DFT results

crystal	space group	system	functional	remark	result
Pd	Fm-3m, No. 225	one sulfur atom captured by a single vacancy, S next to 8 Pd	r2SCAN	run without spin, though r2SCAN would give the crystal moments	Bader charge of S -0.22 e; Bader volume of S 14.7 Å³
silicon oxidation by aqueous HOCl in the cluster approximation (Si-Si bond of Si(SiH3)2(OH)-SiH3)	-	3 further explicit waters, etchant at 1 mol/L, one-step oxidation	ωB97M-V/SMD//B3LYP-D4	this method missed its lab check; the change with temperature is unreliable	Gibbs energy barrier at 80 °C (largest rise from the reactants or any minimum reached first) 86.9 kJ/mol; log10 of the Eyring rate per bond in s⁻¹ (80 °C, 1 mol/L of etchant) 0.0